{"formula": "stibnite Sb2S3", "sg": "Pnma", "case": "interstitial Mo", "xc": "r²SCAN+rVV10", "remark": "this charge state isn't settled", "net atomic charge of Mo from Bader analysis, defect charge state -4 [e]": 0.88}
{"formula": "Si2CN4", "sg": "Aea2, No. 41", "case": "substitutional Mo impurity at the C site", "xc": "DFT-r2SCAN", "net atomic charge of Mo from Bader analysis, defect charge state -4 [e]": 1.96}